DFT results

compound	symmetry	system	functional	remark	surface energy γ [J m⁻²]
Be$_{2}$H$_{6}$Mg(100)	C2/c, monoclinic	-	r2SCAN	-	0.20
GaLi$_{2}$Mn$_{2}$Te$_{5}$(021)	P1, triclinic	-	r2SCAN	-	0.35
Cs3Au3Bi2	Cmce	(041) surface	r2SCAN	perhaps lowered by a distortion	0.26
spinel AgCr$_{4}$InS$_{8}$(100)	-	-	r2SCAN	-	0.62
AgAs2P	I-42d	(116) surface	r²SCAN+rVV10	-	0.56
PTi$_{2}$(101)	Pnma, orthorhombic	-	r2SCAN	-	2.02
Fe$_{4}$O$_{9}$Pb$_{3}$(4$\bar{3}$$\bar{1}$1)	R$\bar{3}$, rhombohedral	-	r²SCAN+U	perhaps lowered by a distortion	0.71
B$_{4}$Fe$_{3}$MnPd(111)	P4$_{2}$mc, tetragonal	-	r2SCAN	-	2.02
CoO$_{2}$Tl(100)	Cmc2$_{1}$, orthorhombic	-	r2SCAN	-	0.41
CuS2	Pa-3	(100) surface	r²SCAN+rVV10	-	0.47
Cs$_{10}$Ge$_{4}$MoS$_{16}$(010)	Cm, monoclinic	-	r2SCAN	-	0.15
ZrMoN2	Pnma	(103) surface	r2SCAN	-	1.98
Be$_{4}$CMgN$_{2}$(10$\bar{1}$4)	R$\bar{3}$m, rhombohedral	-	r2SCAN	-	1.30
TaFe5C	P4/mmm	(001) surface	r2SCAN	-	1.89
Al$_{2}$CFe$_{2}$Y(001)	P4/mmm, tetragonal	nonmagnetic calculation	PBEsol	-	1.70
Tl2In2Se3	P21/c	(111) surface	r²SCAN+rVV10	-	0.49